Calculations on Sr3MoO6 [C2/m] (at 5 GPa) with CHGNet 0.3.0 (machine-learned potential) yield a volume of 14.6 Å3/atom.
Calculations on tetragonal Cu₅AgSe [P4/mmm, no. 123] with r2SCAN+rVV10 yield a volume of 14.0 Å3/atom.
With r²SCAN, we obtain for orthorhombic Mo₂RhNi [Pmmn, no. 59] (+1.5% biaxial strain in the (001) plane) a D(E) averaged from about 0.2 eV below to about 0.2 eV above EF of 0.661 states/eV per atom, a total energy per atom referenced to zero strain of 8.673 meV per atom and an avg. in-plane stress (+ = tension) of 6.765 GPa.
Calculations on rhombohedral Cd₆HgS₃Te₄ [R3m, no. 160] with PET-MAD-S 1.6 (machine-learned potential) yield a formation energy of -0.58 eV per atom.